First-principles data

Q: What does RPBE//rev-vdW-DF2 give for MoO$_2$I$_2$(ads) → MoO$_2$I(ads) + I(ads) on Mo(110) at a H precoverage of 10.7 nm⁻² (1.12 nm² cell) (remark: it may split as it lands)?
A: The activation barrier from the adsorbed reactant is 0.06 eV.

Q: What does r2SCAN+rVV10 give for the band of the Si-N stretch of NH2 bonded to Si (3 modes per cell) at the reacting site before the step N-H* + Hf(NEtMe)4 → N-Hf(NEtMe)3* + HNEtMe on (101)-oriented alpha-cristobalite SiO$_2$ with 4.9 surface NH$_2$ sites per nm² (1.6 nm² cell) (remark: such values missed their lab check in r2SCAN+rVV10; one of several forms of this termination)?
A: The harmonic wavenumber (intensity-weighted mean) is 891 cm-1 and the harmonic wavenumber with D in place of H is 848 cm-1.

Task: estimate the RPBE//rev-vdW-DF2 result for the reaction Ru(PhEt)(chd)(g) + 5/2 CH3OH(g) → Ru(s) + 7 C2H4(g) + 5/2 CO(g) (PhEt: ethylbenzene, chd: 1,3-cyclohexadiene) (remark: this method missed its lab check, putting depositions too far uphill).
Answer: electronic reaction energy 3.69 eV, reaction free energy with each gas at 1 bar (200 °C) -1.75 eV, reaction free energy with each gas at 1 bar (300 °C) -2.75 eV and reaction free energy with each gas at 1 bar (400 °C) -3.75 eV

Q: What does PBEsol on r2SCAN+rVV10 geometries give for a free-standing (001) film of 6 cation layers cut from monoclinic (P21/c) ZrO2 (2×1 cell, bare, doped with 2 Lu for Zr and 1 O vacancy per 54 Å² cell, dopants in the outermost cation layer) (remark: not checked against measurements)?
A: The solution energy (taking up bixbyite Lu2O3 and giving off monoclinic ZrO2) is 0.107 eV per Lu and the change on doping in the vacuum-level step (face near the dopants minus far face) is -0.83 eV.

Task: estimate the RPBE//rev-vdW-DF2 result for the reaction Ir(C2H4)2(acac)* → Ir(CH3C(O)CC(CH3)O)(C2H4)2* + H* on Ir(211) precovered with 7.7 NH per nm² (1.82 nm² cell, acac: acetylacetonate) (remark: the barrier may be far too high, as the path may not begin at the reactant's lowest pose; the reactant is unbound in this method, so this means little).
Answer: activation barrier from the adsorbed reactant 3.14 eV

Q: What does DD-r2SCAN give for Ca on Ga's site next to a vacancy of Ga in β-Ga2O3 in C2/m (on the Ga site with 4 O neighbours at a mean 1.84 Å and the Ga site with 4 O neighbours at a mean 1.84 Å, net spin 3 μB at charge +3 and 4 μB at charge +2) (remark: it has rearranged away from the named sites; the same atoms are lower as another defect; the spin is unsure; one charge is never the lowest (negative U); from an extrapolated curve; such values missed their lab check)?
A: The relaxation energy (charge +3, from the geometry of charge +2) is 2.26 eV and the relaxation energy (charge +2, from the geometry of charge +3) is 4.61 eV.

Task: estimate the r2SCAN result for a Zn atom (bonded to 4 O; 3.35 Å from the defect) (the lower in shift of 2 such) at an O vacancy (charge 0; the missing O was bonded to 2 In and 2 Zn; nearest metals In at 1.7 Å, Zn at 1.9 Å, Zn at 2.1 Å, In at 2.9 Å and Zn at 3.2 Å) in a-In-Zn-O (cation ratio In:Zn = 1:5) (remark: not checked against measurements; a learned potential made the glass; it may ionize in a larger cell; with the core hole its sign may differ).
Answer: initial-state Zn 1s binding-energy shift (relative to its element's mean in the defect-free film) -0.23 eV and initial-state Zn 1s binding-energy shift (relative to the same atom without the defect) -0.12 eV

Q: What does r2SCAN+rVV10 give for a loss peak (mostly the O-H stretch of hydrogen-bonded OH bonded to two Hf) in the infrared difference spectrum (after less before, reacting groups only, field normal to the surface, 20 cm-1 line width) of the step N-H* + HfCl4 → N-HfCl3* + HCl on aminated monoclinic HfO$_2$(001) with surface densities of 3.8 bridging NH$_2$/nm² and 3.8 bridging OH/nm² (1.1 nm² cell) (remark: not checked against measurements; the product may have lower forms)?
A: The infrared intensity lost (per cell, as that of one line of the same height) is 4.7 km/mol.